With r²SCAN+U, we obtain for a (011)-oriented surface of triclinic FeB2O4 in No. 2 (outermost layer B, subsurface 2 O) a theoretical gap at face of 3.17 eV. With r²SCAN, we obtain for the (102) surface of SrB2O4 in Pbcn (ending in half a plane of O over half a plane of B2O2, half a plane of SrO2, half a plane of B2O2, half a plane of O and Sr) a theoretical gap at face of 3.80 eV. Calculations on a (112)-oriented surface of tetragonal Cu4O3 in No. 141 (outermost layer half a layer of Cu2O2, subsurface Cu2O) with r²SCAN yield a theoretical gap at face of 0.35 eV. Calculations on a (10-10)-oriented surface of trigonal potassium scandium double molybdate in No. 164 (outermost layer O (out of MoO2), subsurface MoO (out of MoO2) and 2 O) with r²SCAN yield a theoretical gap at face of 3.12 eV. Calculations on a (001)-oriented surface of warwickite-type MgGaO(BO3) (outermost layer half a layer of O, subsurface Ga) with r²SCAN yield a theoretical gap at face of 3.98 eV. With r²SCAN, we obtain for a (10-10)-oriented surface of stillwellite-type lead borophosphate (outermost layer O, subsurface O and PbP) a theoretical gap at face of 4.26 eV. Calculations on a (11-2)-oriented surface of monoclinic TaVO5 in No. 14 (outermost layer 2 O, subsurface half a layer of O and 2 V) with r²SCAN yield a theoretical gap at face of 1.48 eV. With r²SCAN, we obtain for the (001) surface of Sr2ZnAsN in P21/m (ending in Sr over As) a theoretical gap at face of 0.85 eV. Calculations on a (001)-oriented surface of T′-lanthanum copper oxide (outermost layer half a layer of CuO2, subsurface La) with r²SCAN yield a theoretical gap at face of 0.09 eV. Calculations on a (10-1)-oriented surface of monoclinic Cs3AlTe3 in No. 14 (outermost layer Te, subsurface Cs, Cs, Cs and Al) with r²SCAN+rVV10 yield a theoretical gap at face of 2.41 eV. Calculations on the (010) surface of Ba4Mg(CN2)4F2 in P21/c (ending in half a plane of N over 2 Ba) with r²SCAN yield a theoretical gap at face of 3.47 eV. Calculations on a (100)-oriented surface of monoclinic Ca2Ru3O8 in No. 12 (outermost layer Ca, subsurface 2 O) with r²SCAN yield a theoretical gap at face of 0.37 eV. Calculations on a (011)-oriented surface of monoclinic potassium hydrogen phosphoramidate in No. 14 (outermost layer O, subsurface OH) with r²SCAN yield a theoretical gap at face of 4.40 eV. With r²SCAN, we obtain for a (001)-oriented surface of triclinic ordered Hf0.5Zr0.5O2 in No. 2 (outermost layer O, subsurface O and Zr) a theoretical gap at face of 4.04 eV. Calculations on a (100)-oriented surface of cubic ordered GaSb0.25As0.75 in No. 215 (outermost layer half a layer of SbAs, subsurface 2 Ga) with r²SCAN+rVV10 yield a theoretical gap at face of 0.46 eV. With r²SCAN+rVV10, we obtain for the (102) surface of BaAg4Te3 in P4/mmm (ending in Ag over AgTe) a theoretical gap at face of 0.34 eV. With r²SCAN, we obtain for a (011)-oriented surface of orthorhombic barium nitridoborate in No. 19 (outermost layer Ba, subsurface N) a theoretical gap at face of 1.65 eV. With r²SCAN+rVV10, we obtain for a (011)-oriented surface of orthorhombic Ba3TaAs3O in No. 62 (outermost layer BaAs, subsurface BaAs and TaO) a theoretical gap at face of 1.14 eV. Calculations on the (110) surface of CaScO(BO3) in Pnma (ending in half a plane of O over B) with r²SCAN yield a theoretical gap at face of 4.39 eV. Calculations on a (210)-oriented surface of orthorhombic KSrPS4 in No. 62 (outermost layer K, subsurface S) with r²SCAN+rVV10 yield a theoretical gap at face of 2.99 eV. With r²SCAN, we obtain for a (102)-oriented surface of orthorhombic CuTaS3 in No. 62 (outermost layer S, subsurface S) a theoretical gap at face of 0.11 eV.